r2SCAN gives Y₂Ni₂Sn [Immm] an atomic volume of 19.8 Å3/atom.

HSE06 predicts that the (100) facet of InGa₂P₂Sb [Imm2] (8.1 Å thick) has a surface energy γ of 0.53 J m⁻².

mBEEF gives the (001) facet of VB₃ [C2/m] (11.0 Å thick) a mean density of states in a window of roughly ±0.2 eV centred on E_F of 0.464 states/eV per atom.

r2SCAN+rVV10 predicts that MnFeSi₂ [P4/mmm] has a mean density of states in a window of roughly ±0.4 eV centred on E_F of 0.693 states/eV per atom.

r2SCAN gives a B substitutional on Si (B_Si) (site 10 of 10) in Sn₂Si₅ [P1] (1 out of 20) a cell parameter a of 3.950 Å, a lattice parameter b of 9.084 Å, a c of 9.951 Å, a doped-site bond distance d_avg, averaged over the 4 nearest neighbours of 2.104 Å and a relative variation of the volume per atom of -3.323 %.

MACE-MPA-0 (machine-learned potential) predicts that Sr₂NbO₄ [I4/mmm] has a lowest zone-centre optic mode frequency (negative when imaginary) of 62.19 cm^-1.

r2SCAN gives AuInSn [Cm] a mean density of states in a window of roughly ±0.4 eV centred on E_F of 0.348 states/eV per atom.

HISS gives Au13Cu3 [Amm2] a mean density of states in a window of roughly ±0.4 eV centred on E_F of 0.207 states/eV per atom.

LDA predicts that a (100)-oriented film of LuZnSn₂ (slab thickness of about 8 Å) (remark: doubtful) has a mean density of states in a window of roughly ±0.2 eV centred on E_F of 0.635 states/eV per atom.

HSE12 predicts that a sheet of ZrTaSn2Se8 [P2/m] (2 layers) (remark: doubtful: the cells may differ in a second way, such as a distortion that only some of them made, so their differences needn't come from the stated change) has a mean density of states in a window of roughly ±0.2 eV centred on E_F of 0.105 states/eV per atom.

r2SCAN gives a Cu substitutional on Ir (Cu_Ir) in Ru₄Ir [R-3m] (1 out of 7) a mean density of states in a window of roughly ±0.4 eV centred on E_F of 0.980 states/eV per atom.

r2SCAN+rVV10 predicts that the (001) surface of CaNi4Si6 [I-42m] (8.4 Å film) has a calculated bandgap of 0.00 eV.

r2SCAN predicts that Pt2GaSi [P21/m] has a cell parameter a of 5.582 Å, a lattice parameter b of 3.541 Å, a c of 6.256 Å, a calculated density of 13.11 g/cm3, a nearest-neighbor distance averaged over all atoms of 2.446 Å and a ∠(a, c) of the conventional cell of 90.31 degrees.

HSE06 gives a Lu substitutional on Sr (Lu_Sr) in SrCaTe₄ [P4/nbm] (12.5% Lu-doped) a calculated largest energy gap near the Fermi level of 0.678 eV and a calculated E_gap (HOMO-LUMO) of 0.000 eV.

LDA predicts that a F substitutional on O (F_O) (site 3 of 3) in Sc₃NO₃ [P2₁/m] (1 out of 12) (remark: doubtful: it includes the strain energy of another functional's geometry) has a ΔE_sub of 0.50 eV.

PBEsol predicts that the (010) facet of Ru₃CoNi₂ [Cm] (5.2 Å thick) has a mean density of states in a window of roughly ±0.2 eV centred on E_F of 1.521 states/eV per atom, a spin polarisation of the electronic states near the Fermi level of 0.58 % and a largest single-site spin moment (m_max) of 1.566 μ_B.

PBEsol+DMFT gives the (110) facet of Ni₂PtF₈ [C2/m] (10.8 Å thick) (remark: not the ground state) a maximum PM-phase persistent d-shell moment of 1.948 μ_B and an instantaneous d-shell moment (maximum over sites) of 1.964 μ_B.

LDA gives neutral N on the C site (N_C) in Mg₂Zr₄CN [P-3m1] (32-atom host supercell, chemical potentials taken from the elemental phases) (remark: doubtful: it includes the strain energy of another functional's geometry) a defect formation enthalpy ΔH_f of -2.63 eV.

vdW-DF-cx gives BaO4 [C2/c] a mean density of states in a window of roughly ±0.2 eV centred on E_F of 1.203 states/eV per atom.

HSE06 predicts that a Mn substitutional on Ru (Mn_Ru) in RuCo₂NiAl₄ [P4/mmm] (1 out of 4) (remark: doubtful: the cells may be in different spin or electronic states, so their differences needn't come from the stated change) has a ΔE_sub of -0.29 eV.

optB88-vdW gives a sheet of PtSSe [P-3m1] (1 layer) (remark: doubtful) an ionization energy of 5.64 eV.

HSE06 predicts that Br substituting for S in CsYbS2 [P63/mmc] (1 in 16) has a ΔE_sub of -1.97 eV.

PBEsol gives a S substitutional on P (S_P) (site 3 of 3) in Ga₇AlP₃As₅ [Cm] (1 out of 6) (remark: doubtful) a ΔE_sub of 0.31 eV.

vdW-DF3-opt2 gives a neutral vacancy on the Se sublattice (V_Se) (site 4 of 4) in Pt₅Se₈Te₂ [P-3m1] (45-atom host supercell, chemical potentials taken from the elemental phases) (remark: doubtful: it includes the strain energy of another functional's geometry) a defect formation enthalpy ΔH_f of 1.87 eV.

PBEsol gives an In substitutional on Sn (In_Sn) in K₂TiSnO₆ [P4mm] (1 out of 4) a mean density of states in a window of roughly ±0.4 eV centred on E_F of 0.646 states/eV per atom, a spin polarisation of the electronic states near the Fermi level of -53.02 %, a net spin magnetic moment per cell of 8.831 μ_B and a largest single-site spin moment (m_max) of 0.545 μ_B.

PBEsol predicts that β-LiSn has a mean density of states in a window of roughly ±0.4 eV centred on E_F of 0.285 states/eV per atom.

HSE06 predicts that a (100)-oriented film of CuFeSb (≈8 Å thick, Cu → Au substitution at the outermost Cu sites) has a calculated bandgap of 0.00 eV.

r2SCAN+rVV10 gives a neutral vacancy on the Ba sublattice (V_Ba) (site 1 of 2) in Ba₃In₂WO₉ [P-3m1] (45-atom host supercell, chemical potentials taken from the elemental phases) a defect formation enthalpy ΔH_f of 9.45 eV.

r2SCAN predicts that a neutral vacancy on the S sublattice (V_S) (next to 1 Ni) in a sheet of NiTa₂S₆ (27-atom host supercell, chemical potentials taken from the elemental phases) has a defect formation enthalpy ΔH_f of 2.38 eV.

WC gives BaBAsO₅ [P3₁21] a calculated largest energy gap near the Fermi level of 3.857 eV and a calculated E_gap (HOMO-LUMO) of 3.857 eV.

r2SCAN predicts that Be2Ru [P63/mmc] has a cell parameter a of 4.322 Å, a c of 7.017 Å, a calculated density of 6.967 g/cm3, a nearest-neighbor distance averaged over all atoms of 2.262 Å and a shortest interatomic distance of 2.129 Å.

rVV10 predicts that a freestanding sheet of Hf₂Zr₃Se₁₀ [C2/m] (1 ML) has an ionization energy of 5.70 eV.